DFT results

transition-state theory on RPBE with r²SCAN+rVV10's prefactor predicts that a single Ru adatom on Cu(110) with both in-plane lattice constants reduced by 1.5% (remark: not checked against measurements; the prefactor is assumed, and may be tenfold off) has a kex per path, adatom ↔ surface atom (T = 25 °C) of 3.4e+08 s⁻¹, a kex per path, adatom ↔ surface atom (T = 100 °C) of 2.4e+09 s⁻¹, a kex per path, adatom ↔ surface atom (T = 250 °C) of 2.1e+10 s⁻¹ and a kex per path, adatom ↔ surface atom (T = 400 °C) of 7.1e+10 s⁻¹.
PBE0-D3(BJ)//ωB97X-D3(BJ) gives the gas-phase ligand exchange MoO2I2 + (CH3)2NNH2 → MoO2(CH3N(CH3)NH)I + HI (remark: the same calculation in ωB97M-V missed its lab check on activation energies; the saddle lies below the separated products) a H(TS) − H(separated reactants) at 298 K on the singlet (S = 0) surface of -4.2 kJ mol⁻¹.
r²SCAN+rVV10 predicts that the ligand transfer F* + Sn(acac)2 → acac* + SnF(acac), which hands acac to a top Al atom (originally bonded to 2 O and 2 F) on fluorinated α-Al2O3(0001), with 10.2 F per nm² (1.37 nm² cell) (remark: not checked against measurements; the starting site has a lower form) has an initial-state adsorption energy E_ads (negative values indicate binding) of -0.54 eV, a reaction energy at infinite separation of both reactants and products of -1.40 eV, a reaction energy from the separated reactants to the adsorbed products, before desorption of -2.46 eV and a desorption energy of the gaseous reaction product of 1.06 eV.
r2SCAN predicts that an O atom (bonded to 3 Ga; 2.64 Å from the defect) at an O vacancy holding two H (charge 0; as two H on metals; the missing O was bonded to 3 Ga; nearest metals Ga at 1.7 Å, Ga at 2.1 Å, Ga at 2.9 Å, Ga at 3.2 Å and Ga at 3.5 Å) in am-Ga2O3 (remark: not checked against measurements; a learned potential made the glass; with the core hole its sign may differ) has a ΔEB(O 1s, initial state) with respect to the pristine-film O average of 0.05 eV and an initial-state oxygen 1s core-electron binding energy minus that of the same atom without the defect of 0.28 eV.
PW6B95-D3(BJ)//ωB97X-D3(BJ) predicts that the reactant complex of the gas-phase protolysis TaH3Cp2 + CH3C(O)OH → TaH2(CH3C(O)O)Cp2 + H2 (in the singlet electronic state) (remark: not checked against measurements) has a ΔH(298 K) relative to separated reactants of -37.2 kJ mol⁻¹.
B3LYP-D4/C-PCM predicts that the aqueous cleavage of the Si-O bond of SiH(CH3)2-OSiH3 (a cluster model of a silylated oxide or low-k film) by water (helped by H3PO4) (3 further explicit waters, etchant at 1 mol/L, associative path) (remark: this method missed its lab check) has a Gibbs energy change at 25 °C on going from the structure at the foot of the ωB97M-V barrier to the one at its top of 95.0 kJ mol⁻¹.
r²SCAN-D4/SMD//B3LYP-D4 with no outer waters predicts that the aqueous-phase conversion of [Hf(C3H2O4)(OH)4]²⁻ to [Hf(C3H2O4)2(OH)2]²⁻ with uptake of one C3H4O4 and release of 2 H2O (ligand, in any protonation state: malonate) (remark: not checked against measurements, and ωB97M-V/SMD's mean absolute error on binding constants is 9.3 log units) has a log K at 25 °C of 15.1.
PBEsol gives interfacial diffusion of Si at the Cu(111)/Ru(0001) coincidence interface (13:12 surface unit cells, twist angle 16.1°, in-plane strain in Ru of -2.7% and -2.7%) (remark: the same calculation in r2SCAN missed its lab check; an idealized interface) an energy of substitutional Si above the most favourable Si configuration there of 0.00 eV, a relative energy of the substitutional Si–vacancy pair on Cu sites, referenced to the most stable Si state there of 0.79 eV and a relative energy of the Si interstitial or interstitialcy, referenced to the most stable Si state there of 1.47 eV.
r²SCAN+rVV10 predicts that a free-standing (100) film of body-centred-tetragonal ZnO, space group P42/mnm, 6 cation layers thick (indexing cell 5.5 × 5.5 × 3.3 Å, surface cell 2×1, HF coverage per face: 2 per 36 Å²) (remark: not checked against measurements) has an effective coordination number in cation layer 1 from the surface, averaged over both faces of 3.9, an effective coordination number in cation layer 2 from the surface, averaged over both faces of 4.0 and an effective coordination number in cation layer 3 from the surface, averaged over both faces of 4.0.
r²SCAN+rVV10//rev-vdW-DF2 gives the reaction Mo(CH2CHCH2)Cp(CO)2* → Mo(CH2CCH2)Cp(CO)2* + H* on Mo(321) precovered with 10.8 O per nm² (lateral cell area: 1.67 nm²) (remark: the same calculation in rev-vdW-DF2 missed its lab check on clean surfaces' barriers; an adsorbed state may be short-lived; it may split as it lands) an intrinsic activation energy of the surface step, from the adsorbed reactant of 1.29 eV.
r2SCAN predicts that a complex of sulfur on the carbon site and vanadium on the silicon site in 4H-SiC (P63mc, No. 186) (4H polytype, charge +3, C3v symmetry, atom: the defect's S, with 3 Si and 1 V as neighbours) has a largest eigenvalue of the on-site force-constant matrix (all other atoms held fixed) of 19.0 eV/Å², a self-force constant along the middle principal axis with the rest of the lattice frozen of 18.7 eV/Å² and an on-site IFC (softest axis, other atoms fixed) of 14.5 eV/Å².
HSE06 on r²SCAN geometries gives an O atom (bonded to 1 In and 2 Ga; 3.85 Å from the defect) at an O vacancy (charge +2; the missing O was bonded to 1 Ga and 3 Zn; nearest metals Zn at 2.2 Å, Ga at 2.3 Å, Zn at 2.5 Å, Zn at 2.6 Å and Ga at 3.1 Å) in amorphous phase of In-Ga-Zn-O with 1:3:6 cation stoichiometry (remark: such values missed their lab check; a learned potential made the glass; includes a lasting rearrangement of the glass) a NQCC C_Q for ¹⁷O of 5.10 MHz.